Calculated properties

- Pd (Fm-3m): DFT-r2SCAN DOS within ~0.2 eV of EF 2.043 states/eV per atom, average Fermi velocity 2.926 10⁵ m/s, Hill shear modulus 39.44 GPa, E_VRH 110.5 GPa, second-order elastic constant C11 212.3 GPa, second-order elastic constant C12 171.7 GPa; vs experimental value: shear modulus 46.1 GPa (fcc), Young's modulus 112 GPa (fcc, 298 K), C11 227.1 GPa (fcc, 298 K), C12 177.1 GPa (single crystal, 293 K, ultrasonic)
- AlCNb2 (P63/mmc, #194), at the lattice parameters of V2AlC: DFT-PBE DOS within ~0.2 eV of EF 0.293 states/eV per atom
- B1 strontium selenide, uniaxially strained by -0.75% along [001]: DFT-PBE theoretical Eg (direct) 3.010 eV; vs experimental value: unstrained SrSe (NaCl type, Fm-3m): smallest direct gap 4.47 eV (single crystal, 2 K, direct gap at X point)
- HgO2Rb2 (I4/mmm, #139): DFT-PBEsol (remark: without LO-TO splitting) highest phonon wavenumber at q = 0 (without LO–TO splitting) 614 cm^-1
- LuVSe4 (I41/amd): DFT-PBE (remark: doubtful: the gap is so narrow that the bands may be inverted) direction-averaged hole mass mh (harmonic mean) 0.917 m_e
- ordered Sc0.5Al0.5N (R3m, #160), uniaxially strained by +1.6% along [1-100]: DFT-PBEsol average transverse strain -0.449 %
- wurtzite silicon carbide, (11-20) biaxial strain, ε = +0.8%: GFN1-xTB (tight binding) energy relative to the unstrained structure 2.051 meV per atom, mean in-plane stress (negative in compression) 3.613 GPa
- NbC2 (P6/mmm), on the lattice of NbB2: DFT-PBE theoretical energy band gap 0.0 eV
- ordered Ga0.5Al0.5As (P3m1, #156): GW (G0W0@PBE) theoretical energy band gap 1.5 eV
- InAuPdSn (P3m1): PET-MAD-S 1.6 (machine-learned potential) heat of formation -0.4 eV/atom
- AlBP2 (P-4m2, #115), at 10 GPa: PBE+D3(BJ) theoretical Eg (direct) 0.521 eV
- Heusler LiPd2Ge (Fm-3m), -2% uniaxial strain along [001]: DFT-PBEsol DOS within ~0.2 eV of EF 0.457 states/eV per atom, average Fermi velocity 6.900 10⁵ m/s, polarization-averaged intraband plasma energy 6.992 eV, ωp (basal plane) 7.213 eV, c-axis unscreened plasma energy 6.528 eV, orientationally averaged ρλ figure of merit 7.888 10⁻¹⁶ Ω m²